DFT results

Formula; Symmetry; System; Theory; Result
Pb2Hg3S5; I-4m2; -1% biaxial strain in the (001) plane; PBEsol; "ΔE vs. the undeformed cell 0.524 meV per atom; direction-averaged in-plane stress σ_ip (positive for tension) -0.282 GPa"
monoclinic Pt5Pd3Si8; Pm; -; PET-OMAD-S (machine-learned potential); ΔH_f -0.70 eV/atom